Simulation summary

WGeSi in P4/nmm, no. 129 was studied in r2SCAN meta-GGA, where its formation energy equals -0.1 eV/atom. Within DFT (PBEsol), L12 ScGa3 in Pm-3m, no. 221 is found to have a formation energy of -0.6 eV/atom.